First-principles data

According to ensemble Monte Carlo (on r²SCAN's valleys corrected by HSE06), Mg$_{2}$SeS (space group No. 123) (bands: hse06, direction: slowest, kelvin: 600, field: 100, length: 50) (remark: still rising where the simulation ends) has a maximum drift velocity of electrons at 600 K, in the slowest direction of 1.22 10⁷ cm/s.